Calculated properties

tetragonal La2Au4Ge3Bi (P-4m2) was studied in r2SCAN, where its states at the Fermi level per eV per atom of its element (Bi 6p) equals 0.31. monoclinic ZnHf6N3 (P2_1/m) was studied in r2SCAN, where its states at the Fermi level per eV per atom of its element (Zn 3d) equals 0.021, its states at the Fermi level per eV per atom of its element (Hf 5d) equals 0.59 and its states at the Fermi level per eV per atom of its element (N 2p) equals 0.088. Within r2SCAN, tetragonal Ba2PdZn3Sn4 (P-4m2) is found to have a states at the Fermi level per eV per atom of its element (Ba 5d) of 0.45, a states at the Fermi level per eV per atom of its element (Pd 4d) of 0.36, a states at the Fermi level per eV per atom of its element (Zn 3d) of 0.012, a states at the Fermi level per eV per atom of its element (Sn 5s) of 0.056 and a states at the Fermi level per eV per atom of its element (Sn 5p) of 0.53. hexagonal MgMn2C (P6_3/mmc) was studied in r2SCAN, where its states at the Fermi level per eV per atom of its element (Mn 3d) equals 0.56 and its states at the Fermi level per eV per atom of its element (C 2p) equals 0.069. TiRhIr4 (Cmmm) was studied in r2SCAN, where its states at the Fermi level per eV per atom of its element (Ti 3d) equals 0.54, its states at the Fermi level per eV per atom of its element (Rh 4d) equals 0.59 and its states at the Fermi level per eV per atom of its element (Ir 5d) equals 0.92. Within r2SCAN, monoclinic Ni3Cu2Ga2 (C2/m) is found to have a states at the Fermi level per eV per atom of its element (Ni 3d) of 0.70, a states at the Fermi level per eV per atom of its element (Cu 3d) of 0.10, a states at the Fermi level per eV per atom of its element (Ga 4s) of 0.078 and a states at the Fermi level per eV per atom of its element (Ga 4p) of 0.29. Within r2SCAN, tetragonal BaAl4 (I4/mmm) is found to have a states at the Fermi level per eV per atom of its element (Ba 5d) of 0.22 and a states at the Fermi level per eV per atom of its element (Al 3p) of 0.18. orthorhombic NdGeSi (Imma) was studied in r2SCAN, where its states at the Fermi level per eV per atom of its element (Nd 5d) equals 0.41, its states at the Fermi level per eV per atom of its element (Ge 4s) equals 0.091, its states at the Fermi level per eV per atom of its element (Ge 4p) equals 0.22 and its states at the Fermi level per eV per atom of its element (Si 3p) equals 0.20.